Calculated properties

At the WC level, Cd2LaSbO6 (space group R-3) (remark: doubtful: it includes the strain energy of another functional's geometry) shows a ΔHf of -1.84 eV per atom.
At the DFT (PBEsol) level, LuTi5 (space group P6/mmm) shows a ΔHf of 0.25 eV per atom.
At the DFT-LDA level, Sr2NbZrS2O4 (space group #87) shows a ΔHf of -2.80 eV per atom.
At the r2SCAN+D4 level, AgGaSeTe (space group R3m) (remark: doubtful: it includes the strain energy of another functional's geometry) shows a ΔHf of -0.05 eV per atom.
According to DFT (PBE), Li6CuCl8 (space group #225) has a ΔHf of -1.56 eV per atom.
At the DFT (PBEsol) level, LiBGeO4 (space group #82) shows a ΔHf of -2.16 eV per atom.
According to DFT (PBEsol), Ag2InAlSe4 (space group Aem2) has a ΔHf of -0.44 eV per atom.
According to DFT (PBEsol), Hf2Sn2S7Se (space group #8) has a ΔHf of -0.93 eV per atom.
According to RPBE+D3, Hg2ZnSTe2 (space group #44) (remark: doubtful: it includes the strain energy of another functional's geometry) has a ΔHf of -0.17 eV per atom.
At the DFT (r2SCAN) level, BaPbRu2O6 (space group #123) (remark: doubtful: it includes the strain energy of another functional's geometry) shows a ΔHf of -1.58 eV per atom.
According to AM05, TiSiO4 (titanium orthosilicate) (space group #3) (remark: doubtful: it includes the strain energy of another functional's geometry) has a ΔHf of -2.83 eV per atom.
At the DFT (r2SCAN) level, CoCu2Au3In6 (space group #10) (remark: doubtful: it includes the strain energy of another functional's geometry) shows a ΔHf of -0.06 eV per atom.